1. Y3InO6 in Cmc2_1: r2SCAN rms displacement along one axis at 0 K (Y) 0.035 Å, rms displacement along one axis at 0 K (In) 0.036 Å, rms displacement along one axis at 0 K (O) 0.056 Å